First-principles data

bixbyite diindium trioxide (space group Ia-3, no. 206), hydrogen-carbon pair (H_i–C_O), charge 0, spin 1/2, about C1 symmetry, nucleus: In with 5 O at 2.14 to 2.26 Å and 1 C at 2.20 Å, 2.2 Å from the atom with the most spin / DD-PBE0 on HSE06 geometries (remark: this charge is never the stable one; the isotropic part lacks core polarization) / isotropic ¹¹⁵In hyperfine coupling a: -49.9 MHz / axial ¹¹⁵In hyperfine coupling b (A∥ = a + 2b): 13.8 MHz